crystal; symmetry; case; method; remark; result
gadolinium copper oxide (Gd2CuO4); I4/mmm; pressure: 8 GPa; r²SCAN; -; "density of states within about 0.2 eV of the Fermi level 0.095 states/eV per atom; spin polarisation near the Fermi level -5.69 %; largest spin moment on one atom 6.742 μB"
Mo1 O2 Pb1; P3m1; -; r²SCAN+rVV10; -; energy of formation -1.25 eV/atom
Ag4 Cu3 Ir1; C2/m; -; vdW-DF-cx; -; density of states within about 0.2 eV of the Fermi level 0.403 states/eV per atom
Nb1 O8 Ti2 V1; P2/m; -; MACE-MPA-0 (machine-learned potential); without LO-TO splitting; top optical phonon 768 cm-1
Cd1 Cl3 Li1; Cmc21; -; vdW-DF3-opt1; doubtful: it includes the strain energy of another functional's geometry; energy of formation -1.52 eV/atom
Cu4 Mn5 Ni1; P3m1; -; r²SCAN; not the ground state; "density of states within about 0.2 eV of the Fermi level 0.570 states/eV per atom; spin polarisation near the Fermi level -41.61 %; largest spin moment on one atom 3.850 μB"
La3 Pb7; Cmmm; -; HSE; -; density of states within about 0.2 eV of the Fermi level 0.398 states/eV per atom
Ca3 Cu7 Mg1 Zn1; R-3m; R-3m chemical order, 0% hetero-pairs; GGA-PBEsol; -; energy of formation -0.10 eV/atom